First-principles data

r²SCAN+rVV10 run on initially bare monoclinic ZrO2(-111), after replacing 10.5 O per nm² by S, 1.33 nm² cell (remark: a rebuilt layer, which a real surface needn't reach) finished: valence band maximum of the slab's upper half relative to vacuum = -6.77 eV, lowest unoccupied eigenvalue of the upper half of the slab, aligned to the vacuum level = -4.74 eV
r²SCAN + T-matrix and Boltzmann transport run on α-Al2O3 [R-3c], C on Al's site, charge +1, C relaxed off the site, no free-carrier scattering, 1e20 defects/cm³, averaged over directions (remark: this method missed its lab check on dopants that give free carriers) finished: lattice thermal conductivity κL at room temperature in the mass-only approximation for defect scattering = 38.6 W/mK
DFT (r2SCAN) run on amorphous In-Ga-Zn oxide (In:Ga:Zn = 2:1:3), O atom (bonded to 2 In, 1 Ga and 1 Zn; 3.52 Å from the defect) at interstitial H (charge +1; as a hydroxyl; nearest metals Zn at 2.5 Å, Zn at 2.5 Å, In at 2.7 Å, Zn at 2.7 Å and In at 3.0 Å) (remark: such values missed their lab check; a learned potential made the glass) finished: ¹⁷O NMR quadrupolar coupling parameter C_Q = 2.69 MHz, EFG asymmetry parameter η = 0.16
r²SCAN+rVV10 run on amorphous WO3 with 4.1 OH per nm² (a model of tungsten's native oxide), reaction C2H5O* → C2H4 + O* + H* at a full inhibitor layer of ethanol (bound by EtOH + OH* → C2H5O* + H2O; 3.4 per nm²), 1.46 nm² cell (remark: this method missed its lab check on layers' densities and losses; may be too low, as electrons probably enter the slab's coarsely sampled conduction band; one patch of a glass that a learned potential made) finished: reaction energy before product desorption = 0.77 eV, reaction energy with products at infinite separation = 1.09 eV, desorption energy of the gaseous by-product = 0.31 eV
r²SCAN+rVV10 run on GaF3(01-12) surface at its five-coordinated site, reaction Ga* + 3 F* + C2H6(g) → Ga vacancy + GaF2(C2H5)(g) + HF(g) at a top Ga atom (originally bonded to 5 F), surface unit cell of 2.01 nm² (remark: this method missed its lab check on which materials etch) finished: overall energy of reaction per atom etched = 5.35 eV
DFT (r2SCAN) run on cubic NiAl [Pm-3m], vacancy-mediated Si diffusion, on the Al sublattice, in a pair with one Al vacancy (remark: not checked against measurements; an upper bound; activation energies built on it missed their lab check) finished: migration barrier in all three dimensions = 2.03 eV, peak energy of the highest impurity–vacancy exchange step, measured from the most strongly bound impurity–vacancy pair = 1.94 eV
DFT (r2SCAN) run on antipolar Pbca phase of Hf0.5Zr0.5O2 with 3.12% cation-site Ta and 1.56% anion-site N substitution, 0 GPa, Zr16Hf15TaO63N quasirandom supercell, single configuration (remark: not checked against measurements) finished: shortest edge length of the pseudo-cubic unit cell = 5.023 Å, bpc (apc ≤ bpc ≤ cpc) = 5.079 Å, longest cell edge in the pseudocubic setting = 5.245 Å
hybrid DFT (HSE06) run on monoclinic ordered Sc0.125Al0.875N [Cm], Ti dopant on a Sc site, alloy with ordered site occupancies (remark: less sure for a partly filled d or f shell; the host's gap may be too narrow; this method missed its lab check) finished: (0/1+) CTL above the VBM = 3.84 eV, (0/1+) CTL below the CBM = 1.54 eV, (1−/0) CTL above the VBM = 5.14 eV, (1−/0) CTL below the CBM = 0.23 eV
RPBE//r²SCAN+rVV10 run on H-terminated GaN(0001)-(2×2) with N adatoms, reaction GaH(g) → GaH* (adsorption of a growth species), surface cell area 1.05 nm² (remark: not checked against measurements; a bond of the slab itself opens) finished: E_ads (negative for exothermic adsorption) = -1.69 eV
ωB97M-V//ωB97X-D3(BJ) run on O⁻ formation from gas-phase HfOF⁻ by neutral loss of HfF (remark: not checked against measurements) finished: energy change on dissociation at 0 K = 7.49 eV
ωB97M-V//ωB97X-D3(BJ) run on dissociative electron attachment to gas-phase ZrF(OH)3 forming OH⁻ and ZrF(OH)2 (remark: not checked against measurements) finished: thermochemical onset at 0 K = 3.73 eV
r²SCAN + T-matrix and Boltzmann transport run on rutile SnO2 [P42/mnm], Ti dopant on a Sn site, defect charge q = 0, orientation-averaged (remark: this method missed its lab check) finished: lattice thermal conductivity at room temperature for a defect concentration of 1 × 10¹⁷ cm⁻³ = 47.1 W/mK, lattice thermal conductivity at room temperature for a defect concentration of 1 × 10¹⁸ cm⁻³ = 47.1 W/mK, phonon contribution to the thermal conductivity at room temperature with 1 × 10¹⁹ defects per cm³ = 46.6 W/mK, phonon thermal conductivity at room temperature and a defect density of 1 × 10²⁰ cm⁻³ = 42.4 W/mK, lattice thermal conductivity at room temperature for a defect concentration of 1 × 10²¹ cm⁻³ = 26.8 W/mK
B2GP-PLYP-D3(BJ)//ωB97X-D3(BJ) run on the gas-phase dissociation CFCl2Br → CCl2Br + F (remark: not checked against measurements) finished: bond strength (BDE, 0 K) = 4.36 eV
HSE06 on r²SCAN geometries run on Ge-doped β-Ga2O3 (C2/m, 2.5% of Ga sites substituted, 9.5×10²⁰ cm⁻³), ordered array of neutral impurities, 4 nearest-neighbor O, pure host's r2SCAN lattice, local symmetry Cs, spin-orbit coupling neglected (remark: not checked against measurements) finished: calculated undoped host band gap = 4.151 eV
r²SCAN+rVV10 run on clean (0001) facet of Ru, (diethylamino)trimethylsilane adsorbed, 1.01 nm² surface unit cell finished: closest H···Ru contact, H of the molecule to Ru of the surface = 2.09 Å, Δd_max(Si–N)/d0 upon adsorption = 5 %, Bader charge of the adsorbate = 0.03 e
PBE0-D3(BJ)/SMD//B3LYP-D4 run on reaction CH3COOH + Si(NH2)3(N(SiH3)2) → Si(NH2)3(OC(O)(CH3)) + SiH3(NHSiH3) in aqueous solution, in pure water, 1 M undissociated molecules, continuum solvation only (remark: checked against only a few measurements) finished: change in Gibbs energy on reaction at 25 °C = -22.2 kJ mol⁻¹
DFT (LDA) run on wurtzite GaN with Mg on 16.7% of the cation sites and Hf on 16.7% of the cation sites, (0001) film at -2% biaxial strain, one quasi-random Ga32Mg8Hf8N48 cell, single domain (remark: not checked against measurements) finished: second-order elastic constant C11 = 307 GPa, second-order elastic constant C12 = 153 GPa, second-order elastic constant C13 = 123 GPa, second-order elastic constant C33 = 302 GPa, second-order elastic constant C44 = 68 GPa
transition-state theory with Eckart tunneling on ωB97M-V//ωB97X-D3(BJ) run on gas-phase reaction MoO2Br2 + SiH3NHSiH3 → MoO2(N(SiH3)2)Br + HBr, second reactant: a molecular model of an imide bridge; surface modeled: silicon nitride (remark: not checked against measurements) finished: log₁₀ reaction probability per collision (100 °C, high-pressure limit) = -15.9, log₁₀ reaction probability per collision (200 °C, high-pressure limit) = -13.9, log₁₀ reaction probability per collision (300 °C, high-pressure limit) = -12.5, log₁₀ reaction probability per collision (400 °C, high-pressure limit) = -11.5
PBEsol on r²SCAN geometries run on hexagonal AlN [P63mc], H interstitial at the (11-20) prismatic stacking fault, R = 1/2[1-101], q = +1 (remark: not checked against measurements) finished: segregation energy at the lowest-energy site in the fault (negative = bound) = -0.777 eV
ωB97M-V/C-PCM//B3LYP-D4 run on aqueous cleavage of the Si-O bond of Si-OH at a corner of the cube Si8O12, whose other corners bear H (a cluster model of SiO2) by HF, 1 M etchant, 3 more waters treated explicitly, associative channel (remark: this method missed its lab check) finished: ΔG‡ at 25 °C (maximum rise in G from the reactants or any prior minimum) = 47.8 kJ mol⁻¹, log10 of the Eyring rate constant per bond (s⁻¹) at 25 °C and 1 M etchant = 4.4
LC-ωPBE-D3(BJ)/SMD//B3LYP-D4 run on transformation of Zr(OH)3(OZr(OH)3) into ZrCl(OH)3 and Zr(OH)4 by reaction with HCl under aqueous conditions, in pure water, 1 M undissociated molecules, continuum solvation only (remark: checked against only a few measurements) finished: change in Gibbs energy on reaction at 25 °C = -35.2 kJ mol⁻¹
HSE06 on r²SCAN+rVV10 geometries run on GaN in the flat-layer P6_3/mmc-type hexagonal structure (planarity imposed), 41.7% of cation sites occupied by Gd, 0 GPa, Ga28Gd20N48 quasirandom supercell, single configuration (remark: this method missed its lab check; 4f levels left out) finished: calculated Eg (counting any defect levels) = 2.1 eV
DFT (r2SCAN) run on ZnO (P63mc) with Ti on 6.25% of the Zn sites (2.6×10²¹ cm⁻³), periodic array of neutral dopants, at the undoped r2SCAN lattice, no spin-orbit coupling (remark: not checked against measurements) finished: calculated undoped host band gap = 1.232 eV
r²SCAN+rVV10//PBE0-D3(BJ) run on gas-phase reaction AlHCl2 → AlHCl + Cl (remark: not checked against measurements) finished: enthalpy of reaction at 298 K = 485.5 kJ mol⁻¹
B2GP-PLYP-D3(BJ)//ωB97X-D3(BJ) run on the gas-phase dissociative ionization e⁻ + Mo(NtBu)2Cl → Mo(NtBu)2 + Cl⁺ + 2 e⁻ (remark: not checked against measurements; spin-contaminated; a ground state's spin is unsure) finished: thermochemical onset at 0 K = 17.70 eV
PBE0-D3(BJ)/SMD//B3LYP-D4 run on SiH-Si bond cleavage on model Si(111) (corner of a Si10 cage, H caps, etchant: HF2⁻, solvent: water), 1 M etchant, 3 more waters treated explicitly, associative channel (remark: this method missed its lab check; a lower path may exist) finished: ΔG‡ at 25 °C (maximum rise in G from the reactants or any prior minimum) = 128.3 kJ mol⁻¹, log10 of the Eyring rate constant per bond (s⁻¹) at 25 °C and 1 M etchant = -9.7
scalar-relativistic CCSD(T) run on isolated system of one neutral chlorine atom and one neutral selenium atom, lowest-lying state found, unrestricted orbitals (remark: unlike r2SCAN's) finished: Nα − Nβ at R = 0.8 Å = 1
transition-state theory on optB88-vdW//r²SCAN+rVV10 run on amorphous Si3N4 surface with 4.3 NH2 nm⁻² and 4.3 NH nm⁻², reaction N-H* + Ru(PhEt)(Et-chd) → N-Ru(PhEt)(Et-chd·H)* (Ru(PhEt)(Et-chd) = (1-ethyl-1,4-cyclohexadiene)(ethylbenzene)ruthenium), surface cell area 1.16 nm², p = 10 Pa (remark: r2SCAN+rVV10 missed its lab check on sticking probabilities; a lower path may exist; crowded by its periodic images; its edge-sharing tetrahedra may be unusually reactive; one patch of a glass that a learned potential made; the slab has a lower form; with estimated vibrations) finished: log k (base 10, k in s⁻¹) for the surface reaction from the adsorbed state at 250 °C = -2.7
DFT (r2SCAN) run on amorphous InGaZnO4 of low density (5.24 g/cm³), O atom (bonded to 1 In and 2 Ga; 2.79 Å from the defect) at interstitial H (charge -1; as H on metal; nearest metals Ga at 1.5 Å, Ga at 2.8 Å, Zn at 3.0 Å, Ga at 3.1 Å and Zn at 3.7 Å) (remark: such values missed their lab check; a learned potential made the glass; usually not the lowest form at this charge; the sign means little, as η is near 1) finished: ¹⁷O NMR quadrupolar coupling parameter C_Q = -4.79 MHz, EFG asymmetry parameter η = 0.99
ωB97M-V/SMD//B3LYP-D4 run on reaction of the OH⁻ ion with Ge(SiH3)2F-H (a cluster model of SiGe) in water that breaks the Ge-H bond, 1 M etchant, 3 more waters treated explicitly, associative channel (remark: this method missed its lab check; in ωB97M-V/SMD it lies below a neighboring minimum, so is no barrier from that side) finished: first transition-state Gibbs energy referenced to infinitely separated reactants (germanium–oxygen bond formation and 2 hydrogen transfers, 25 °C) = 30.2 kJ mol⁻¹
r²SCAN+rVV10 run on single In atom on freestanding 1T-HfS2 monolayer with one S vacancy in the top S layer, as adsorbed, incident from above, supercell with 47 atoms in the sheet (remark: the spin state depends on the k-mesh) finished: HOMO level, with the atom-side vacuum level as zero = -5.00 eV, E_LUMO vs. vacuum level on the side with the atom = -4.91 eV
ωB97M-V/SMD//B3LYP-D4 with 12 explicit outer waters run on [Ga(C3H4N2)(H2O)5]3+ (solvent: water), octahedral, singlet, ligand bound by 1 ring N, protonated at ring N; ligand, in any protonation state: pyrazole finished: total outer-water charge (IAO) = 0.93 e